First-principles data

[PBE] iron (Fm-3m, #225), (001) surface plane, film thickness 9.1 Å (remark: doubtful: it includes the strain energy of another functional's geometry): surface formation energy = 1.9 J/m^2 [experiment: Fe (Im-3m): mean surface energy 2.1 J/m² (generally measured just below the melting point)]
[PET-MAD-S 1.6+D3(BJ) (machine-learned potential)] ZrO2 (Pca21), (100) surface, 8.0 Å film: surface formation energy = 1.7 J/m^2 [experiment: ZrO2 (phase not stated): mean surface energy 0.6 J/m²]
[PBE] Pd₂SeTe (P-6m2, #187), (11-20) surface plane, film thickness 6.1 Å: surface formation energy = 0.4 J/m^2
[PW91] Rb₂ClBr (P4/mmm, #123), (110) surface plane, film thickness 5.8 Å (remark: doubtful: it includes the strain energy of another functional's geometry): surface formation energy = 0.2 J/m^2